Computed values

At the r²SCAN+U level, tetragonal Mg₁₄NiCrO₁₆ (space group P4/mmm, tetragonal) shows a density of electronic states at εF of 0.029 per eV per atom.

According to DFT (r2SCAN), orthorhombic FeCoNi₂ (space group Cmmm, orthorhombic) has a density of electronic states at εF of 0.65 per eV per atom.

According to DFT (r2SCAN), monoclinic Ba₃AuIn₂ (space group C2/c, monoclinic) has a density of electronic states at εF of 0.64 per eV per atom.

At the DFT (r2SCAN) level, tetragonal Zr₂Ru₅AlB₂ (space group P4/mbm, tetragonal) shows a density of electronic states at εF of 0.54 per eV per atom.

At the DFT (r2SCAN) level, cubic ZrRu₃B (space group Pm3̄m, cubic) shows a density of electronic states at εF of 0.42 per eV per atom.

At the DFT (r2SCAN) level, tetragonal YPd₂Al₂ (space group I4/mmm, tetragonal) shows a density of electronic states at εF of 0.53 per eV per atom.

At the DFT (r2SCAN) level, cubic Mo₃Mn₃N (space group Fd3̄m, cubic) shows a density of electronic states at εF of 0.40 per eV per atom.

According to DFT (r2SCAN), orthorhombic Ca₄ZnGa₃ (space group Pmm2, orthorhombic) has a density of electronic states at εF of 0.52 per eV per atom.